Calculated properties

Co1 Pd3 (No. 221) | SevenNet-0 (machine-learned potential) | energy of mixing from Pd and Co in the Fm-3m structure 42.78 meV/atom